First-principles data

1. In-Ga-Zn oxide (amorphous, 2:3:1 metal atomic ratio), O atom (bonded to 2 Ga and 1 Zn; 2.56 Å from the defect) at an O vacancy holding one H (charge +1; as H on metal; the missing O was bonded to 1 In, 2 Ga and 1 Zn; nearest metals Ga at 2.0 Å, Zn at 2.1 Å, In at 2.3 Å, Ga at 2.4 Å and Ga at 3.4 Å): HSE06 on r2SCAN geometries (remark: such values missed their lab check; a learned potential made the glass; includes a lasting rearrangement of the glass; the sign means little, as η is near 1) C_Q (e²qQ/h) of ¹⁷O -4.47 MHz
2. amorphous GaZnO_x (Ga/Zn = 5/1), O atom (neighbours Ga at 1.83 Å (which has 4 O), Zn at 1.91 Å (3 O), Ga at 1.99 Å (5 O); 2.87 Å from the defect) at an O vacancy holding one H (charge +1; as H on metal; the missing O was bonded to 2 Ga and 1 Zn; nearest metals Ga at 2.0 Å, Ga at 2.0 Å, Zn at 2.6 Å, Ga at 3.1 Å and Ga at 3.3 Å): HSE06 on r2SCAN geometries (remark: such values missed their lab check; a learned potential made the glass) C_Q (e²qQ/h) of ¹⁷O 6.03 MHz, EFG tensor asymmetry 0.21
3. amorphous In-Ga-Zn oxide (In:Ga:Zn = 1:4:1), O atom (bonded to 3 Ga; 2.72 Å from the defect) at interstitial H (charge -1; as H on metal; nearest metals Zn at 1.6 Å, Ga at 1.8 Å, Ga at 2.4 Å, Ga at 2.8 Å and Ga at 2.9 Å): r²SCAN (remark: such values missed their lab check; a learned potential made the glass; usually not the lowest form at this charge; includes a lasting rearrangement of the glass) C_Q (e²qQ/h) of ¹⁷O 5.01 MHz, EFG tensor asymmetry 0.81
4. In-Ga-Zn oxide (amorphous, 3:2:1 metal atomic ratio), O atom (bonded to 3 In and 1 Zn at 2.11 to 2.25 Å), defect-free, quenched sample 7: HSE06 on r2SCAN geometries (remark: such values missed their lab check; a learned potential made the glass) C_Q (e²qQ/h) of ¹⁷O 3.08 MHz
5. amorphous InZnO_x (In/Zn = 1/1), O atom (bonded to 1 In and 3 Zn; 2.93 Å from the defect) at an O vacancy holding one H (charge +1; as H on metal; the missing O was bonded to 1 In and 3 Zn; nearest metals Zn at 2.0 Å, In at 2.2 Å, Zn at 2.3 Å, In at 3.0 Å and Zn at 3.1 Å): LAK on r2SCAN geometries (remark: such values missed their lab check; a learned potential made the glass; includes a lasting rearrangement of the glass) C_Q (e²qQ/h) of ¹⁷O -1.31 MHz
6. amorphous InZnO_x (In/Zn = 1/2), O atom (bonded to 2 In and 1 Zn; to 3 In and 1 Zn without the defect; 3.85 Å from the defect) at interstitial H (charge +1; as a hydroxyl; nearest metals Zn at 2.4 Å, Zn at 2.5 Å, Zn at 2.5 Å, In at 2.6 Å and Zn at 2.6 Å): r²SCAN (remark: such values missed their lab check; a learned potential made the glass; the sign means little, as η is near 1) C_Q (e²qQ/h) of ¹⁷O -2.15 MHz, EFG tensor asymmetry 0.99
7. In-Ga-Zn oxide (amorphous, 2:1:1 metal atomic ratio), O atom (bonded to 1 In, 2 Ga and 1 Zn; 2.73 Å from the defect) at interstitial H (charge -1; as H on metal; nearest metals Ga at 1.6 Å, In at 2.6 Å, Ga at 2.7 Å, Zn at 2.7 Å and Ga at 2.8 Å): r²SCAN (remark: such values missed their lab check; a learned potential made the glass; usually not the lowest form at this charge) C_Q (e²qQ/h) of ¹⁷O -1.72 MHz, EFG tensor asymmetry 0.79
8. amorphous InGaZnO<sub>4</sub> generated with a cooling rate of 3 K/ps, O atom (bonded to 2 In, 1 Ga and 1 Zn; 2.74 Å from the defect) at interstitial H (charge -1; as H on metal; nearest metals Ga at 1.8 Å, In at 1.9 Å, Ga at 2.6 Å, In at 2.8 Å and Zn at 3.5 Å): HSE06 on r2SCAN geometries (remark: such values missed their lab check; a learned potential made the glass; usually not the lowest form at this charge; includes a lasting rearrangement of the glass) C_Q (e²qQ/h) of ¹⁷O -2.65 MHz
9. amorphous form of Ga<sub>2</sub>O<sub>3</sub>, O atom (bonded to 3 Ga; 3.23 Å from the defect) at interstitial H (charge -1; as H on metal; nearest metals Ga at 1.6 Å, Ga at 1.9 Å, Ga at 2.9 Å, Ga at 3.0 Å and Ga at 3.4 Å): r²SCAN (remark: such values missed their lab check; a learned potential made the glass; usually not the lowest form at this charge; includes a lasting rearrangement of the glass) C_Q (e²qQ/h) of ¹⁷O 4.21 MHz, EFG tensor asymmetry 0.66
10. amorphous InGaO_x (In/Ga = 1/2), O atom (bonded to 1 In and 3 Ga at 1.88 to 2.53 Å), defect-free, quenched sample 8: r²SCAN (remark: such values missed their lab check; a learned potential made the glass) C_Q (e²qQ/h) of ¹⁷O 3.48 MHz, EFG tensor asymmetry 0.47
11. amorphous GaZnO_x (Ga/Zn = 2/1), O atom (bonded to 3 Ga; 3.07 Å from the defect) at interstitial H (charge -1; as a hydroxyl; nearest metals Ga at 2.4 Å, Zn at 2.7 Å, Ga at 2.7 Å, Ga at 3.0 Å and Zn at 3.1 Å): HSE06 on r2SCAN geometries (remark: such values missed their lab check; a learned potential made the glass; metals trap two of the electrons) C_Q (e²qQ/h) of ¹⁷O 4.34 MHz
12. amorphous In-Ga-Zn oxide (In:Ga:Zn = 1:3:6), O atom (bonded to 2 Ga and 1 Zn; 2.87 Å from the defect) (the higher in coupling of 2 such) at an O vacancy holding one H (charge +1; as H on metal; the missing O was bonded to 1 Ga and 3 Zn; nearest metals Ga at 1.8 Å, Zn at 2.0 Å, Zn at 2.3 Å, Zn at 2.8 Å and Ga at 3.4 Å): HSE06 on r2SCAN geometries (remark: such values missed their lab check; a learned potential made the glass) C_Q (e²qQ/h) of ¹⁷O 5.28 MHz